{"compound": "NiZn2Al", "space_group": "P6_3/mmc", "method": "PET-OMat-S (machine-learned potential)", "compression modulus [GPa]": 107}